First-principles data

Formula & Symmetry & System & Method & Smaller of the magnetic-ion shares of the valence and conduction band edge states in DMFT, taken as 0 when no gap exists or a wide band sets it [%] \\
\hline
L12 Ni3Ge & Pm-3m & double counting: fixed, bands: pbesol, kelvin: 600 & PBEsol+DMFT at 600 K with a fixed double counting & 0.00 \\